According to DFT (r2SCAN), Ti$_{3}$CN$_{2}$ (space group Immm, #71) has a distance from carbon to the furthest atom in its first coordination sphere of 2.131 Å.
At the DFT (r2SCAN) level, Ta$_{2}$WMoC$_{4}$ (space group Amm2, #38) (biaxially strained by -3% in the (010) plane) shows a distance from carbon to the furthest atom in its first coordination sphere of 2.251 Å and a lattice strain Δd/d$_{0}$ of the (010) planes of 1.191 %.